First-principles data

| formula | system | functional | remark | ²H quadrupolar coupling constant (C_Q) [MHz] | ηQ |
|---|---|---|---|---|---|
| amorphous In-Zn oxide (In:Zn = 5:1) | H atom (neighbours Zn at 1.73 Å (which has 3 O), In at 2.13 Å (5 O), In at 2.28 Å (4 O); nearest O at 2.69 and 2.83 Å) at an O vacancy holding one H (charge +1; as H on metal; the missing O was bonded to 2 In and 2 Zn; nearest metals Zn at 1.9 Å, In at 2.2 Å, In at 2.3 Å, Zn at 2.7 Å and In at 3.8 Å) | LAK on r2SCAN geometries | such values missed their lab check, which had only other elements; a learned potential made the glass | 0.033 | 0.66 |